Calculated properties

When Bi replacing Ir in NiAs-type IrSn (Bi doping level: 8.33%) is calculated with r2SCAN, the density of states within about 0.4 eV of the Fermi energy is 0.475 states/eV per atom. We ran optB88-vdW on a neutral Sr-on-Mg antisite (site 1 of 3) in SrMg6Al2 [P4/mmm] (72-atom cell) and found that its density of states within about 0.4 eV of the Fermi energy is 0.457 states/eV per atom. When HfSnS₂Te₂ [Cm] is calculated with r2SCAN, the density of states within about 0.4 eV of the Fermi energy is 0.272 states/eV per atom. When a neutral Ta-on-Eu antisite in EuTa₂O₆ [P4/mmm] (calculated in a cell of 36 atoms) is calculated with HSE06, the density of states within about 0.4 eV of the Fermi energy is 0.091 states/eV per atom, the spin polarisation near the Fermi level is -31.14 %, the total spin moment per cell is 22.02 μ_B and the maximum spin magnetic moment on a single atom is 6.833 μ_B. We ran PBEsol on Ta₂V₃Mo [R-3m] and found that its density of states within about 0.4 eV of the Fermi energy is 0.764 states/eV per atom, its VRH shear modulus G is 81.36 GPa, its modulus of elasticity (Hill average) is 217.8 GPa, its ω_max(Γ) of the simulation cell is 404.4 1/cm, its mixing energy relative to TaV₂ and TaMo₂ in the Fd-3m structure is -85.50 meV per atom and its ν_VRH is 0.339. When Sb substituting for V in corundum-type V2O3 [R-3c] (1 in 16) is calculated with r²SCAN+rVV10, the density of states within about 0.4 eV of the Fermi energy is 0.432 states/eV per atom, the spin polarisation near the Fermi level is 99.55 %, the total spin moment per cell is 30 μ_B and the maximum spin magnetic moment on a single atom is 1.719 μ_B. When Co₂AgAl₃ [P4/mmm] is calculated with HSE06, the density of states within about 0.4 eV of the Fermi energy is 0.249 states/eV per atom, the VRH shear modulus G is 80.21 GPa, the modulus of elasticity (Hill average) is 202.0 GPa, the C11 is 324.9 GPa, the C12 is 59.79 GPa and the C13 is 92.99 GPa. We ran HSE06 on TiW5AlCu [Pmm2] and found that its density of states within about 0.4 eV of the Fermi energy is 0.660 states/eV per atom and its mixing energy relative to TiW₅Al₂ and TiW₅Cu₂ in the P-4m2 structure is 19.34 meV per atom. We ran r2SCAN on BaSrOsRhO₆ [R3] and found that its density of states within about 0.4 eV of the Fermi energy is 0.132 states/eV per atom, its spin polarisation near the Fermi level is 37.18 %, its maximum spin magnetic moment on a single atom is 1.894 μ_B and its mixing energy relative to Sr₂OsRhO₆ and Ba₂OsRhO₆ in the R-3 structure is 10.54 meV per atom. We ran r2SCAN on ScCo₂Al [Pm-3m] and found that its density of states within about 0.4 eV of the Fermi energy is 0.474 states/eV per atom, its ν_VRH is 0.254, its polycrystalline longitudinal elastic wave velocity v_l is 6.821 km/s, its polycrystalline transverse sound velocity is 3.919 km/s and its Debye temperature from elastic constants is 550.6 K. When Y₂NiZn₇ [P-4m2] is calculated with LDA, the density of states within about 0.4 eV of the Fermi energy is 0.603 states/eV per atom. When B replacing Si (site 2 of 4) in WSi₄C₅ [P3m1] (1 out of 16) is calculated with GFN1-xTB (tight binding), the density of states within about 0.4 eV of the Fermi energy is 0.171 states/eV per atom. We ran PBEsol on Pb replacing In in SrInB₂O₆ [R-3] (1 out of 4) and found that its density of states within about 0.4 eV of the Fermi energy is 0.426 states/eV per atom. When TaMoN [P4/nmm] is calculated with LDA, the density of states within about 0.4 eV of the Fermi energy is 0.290 states/eV per atom. When La₂CuCoGe₄ [Pm] is calculated with PBEsol, the density of states within about 0.4 eV of the Fermi energy is 0.477 states/eV per atom. When Sc₂Ir₆B [Fm-3m] is calculated with rev-vdW-DF2 (remark: doubtful), the density of states within about 0.4 eV of the Fermi energy is 0.451 states/eV per atom.